Computed values

Q: What does HSE06 with spin-orbit coupling give for CaLaPtAuAs$_2$ [Pmma]?
A: The bandgap calculated using HSE06 with SOC is 0.00 eV.